When a free-standing (101) slab of tetragonal (P42/nmc) ZrO₂ with 6 cation layers (Miller-indexed on a 3.6 × 3.6 × 5.2 Å cell, no adsorbates, 1 Nb and 1 N on Zr and O sites respectively per 45 Å² cell in the first subsurface cation layer) is calculated with LDA on r²SCAN+rVV10 geometries (remark: not checked against measurements), the solution energy (taking up monoclinic NbON and giving off monoclinic ZrO2) is 0.554 eV per Nb and the change on doping in the vacuum-level step (face near the dopants minus far face) is -0.01 eV.